DFT results

| compound | case | method | remark | result |
|---|---|---|---|---|
| transition state of the gas-phase protolysis Ir(acac)(CO)2 + (CH3)2NNH2 → Ir(CH3N(CH3)NH)(CO)2 + Hacac | singlet path; Hacac: acetylacetone (enol), acac: acetylacetonate | ωB97X-D3(BJ) | - | incipient H–O bond distance 0.99 Å; Mayer bond order (MBO) of the H–O bond being formed 0.88 |
| transition state of the gas-phase protolysis Ni(dmap)2 + CH3OH → Ni(CH3O)(dmap) + Hdmap | triplet path; Hdmap: 1-dimethylamino-2-propanol, dmap: 1-dimethylamino-2-propoxide | ωB97X-V | - | incipient H–O bond distance 1.23 Å; Mayer bond order (MBO) of the H–O bond being formed 0.48 |
| gas-phase reaction Ru(tmm)(CO)2 + C6H5OH → RuH(OC6H5)(tmm)(CO)2 | second reactant: a molecular model of a phenolic hydroxyl; surface modeled: an oxidised carbon mask, or a resist; tmm: trimethylenemethane | ωB97X-D3(BJ) | a species has a lower, rearranged form; a species is a high-lying triplet, not what would really form | hydrogen–oxygen distance across the broken bond in the product 2.79 Å; Mayer bond order between the formerly bonded H and O atoms in the product 0.00; distance between the newly bonded Ru and H atoms in the product 1.56 Å; Mayer bond index for the Ru-H bond formed in the product 0.87; distance between the newly bonded Ru and O atoms in the product 2.01 Å; Mayer bond index for the Ru-O bond formed in the product 0.54 |